According to SevenNet-0 (machine-learned potential), cubic ZrNbFe4 [F-43m] has a formation energy of -0.25 eV per atom.

At the PET-MAD-S 1.6 (machine-learned potential) level, cubic Si3Sb4 [I-43d] shows a formation energy of 0.36 eV per atom.

According to PET-OMAD-S (machine-learned potential), rock-salt BiSe (remark: doubtful: it includes the strain energy of another functional's geometry) has a formation energy of -0.20 eV per atom. When BiSe (P-3m1) is measured, the formation enthalpy is -48.1 kJ/mol (298.15 K, direct synthesis calorimetry).

At the PBEsol level, tetragonal Cu2HgSiSe4 [I-4] shows a formation energy of -0.25 eV per atom.

According to PBE, orthorhombic Er5Co2Al2 [Pbam] has a formation energy of -0.35 eV per atom.

At the revTPSS level, WMoC [P3m1] (remark: doubtful: it includes the strain energy of another functional's geometry) shows a formation energy of -0.08 eV per atom.

According to PBE+U, orthorhombic BiMn2SbO6 [Cmcm] has a formation energy of -1.80 eV per atom.

At the r2SCAN level, Hf2GeO6 [Immm] (remark: doubtful: it includes the strain energy of another functional's geometry) shows a formation energy of -2.77 eV per atom.

At the r2SCAN level, In5PAs4 [I-4m2] shows a formation energy of -0.38 eV per atom.

At the LDA level, monoclinic HfTi3Si3Ge [Pm] (remark: doubtful: it includes the strain energy of another functional's geometry) shows a formation energy of -0.80 eV per atom.

According to PBE, wurtzite BAs [P63mc] has a formation energy of 0.01 eV per atom.

At the PBE level, monoclinic Co2Pt2SiGe [Pm] shows a formation energy of -0.35 eV per atom.

According to PET-OMat-S+D3(BJ) (machine-learned potential), BiSb3Se6 [R3m] has a formation energy of -0.31 eV per atom.

At the PBE+D3(BJ) level, rhombohedral As2SeTe2 [R-3m] shows a formation energy of -0.07 eV per atom.

According to PBEsol, BaTiTe2H2 [Pmm2] (remark: doubtful: it includes the strain energy of another functional's geometry) has a formation energy of -0.70 eV per atom.

According to SevenNet-l3i5 (machine-learned potential), tetragonal YNbO4 [I-4m2] has a formation energy of -2.99 eV per atom.

At the revTPSS level, rhombohedral SnCd4STe4 [R3m] (remark: doubtful: it includes the strain energy of another functional's geometry) shows a formation energy of -0.31 eV per atom.

At the PBE level, tetragonal La2TiRuO6 [P4/mmm] (remark: doubtful: it includes the strain energy of another functional's geometry) shows a formation energy of -2.56 eV per atom.

According to r2SCAN, monoclinic GeCO4 [C2] (remark: doubtful: it includes the strain energy of another functional's geometry) has a formation energy of -1.38 eV per atom.

At the PBE+D3(BJ) level, hexagonal WReSe2Te2 [P-6m2] shows a formation energy of -0.15 eV per atom.

At the PET-OMAD-S (machine-learned potential) level, monoclinic In3Al2N4Sb [Cm] shows a formation energy of -0.23 eV per atom.

At the PBEsol level, LaHo3N4 [Pm-3m] shows a formation energy of -1.54 eV per atom.

At the PBE+U level, Ba2GdSbO6 double perovskite shows a formation energy of -3.07 eV per atom.

At the PBE level, tetragonal SrHfSb2S2 [P4mm] shows a formation energy of -0.98 eV per atom.

At the MACE-MPA-0 (machine-learned potential) level, Pb2HfNbO6 [Fm-3m] shows a formation energy of -2.38 eV per atom.

At the revPBE level, tetragonal Sc2PCl3 [P4/mmm] shows a formation energy of -1.51 eV per atom.

According to PBE, trigonal ScAl2BSb4 [P3m1] has a formation energy of 0.08 eV per atom.

According to PET-OMat-S (machine-learned potential), orthorhombic SnCN2H5Cl3 [Amm2] has a formation energy of -0.65 eV per atom.

According to PET-OMat-S (machine-learned potential), Tl2LiBiCl6 [P4/mmm] has a formation energy of -1.30 eV per atom.

At the PBEsol level, monoclinic LaZrFe4Si4 [C2/m] (remark: doubtful: it includes the strain energy of another functional's geometry) shows a formation energy of -0.66 eV per atom.

According to LDA, Ga4AlPSb4 [Cm] has a formation energy of -0.16 eV per atom.

At the r2SCAN+rVV10 level, rhombohedral GeSn4C5 [R3m] (remark: doubtful: it includes the strain energy of another functional's geometry) shows a formation energy of 0.98 eV per atom.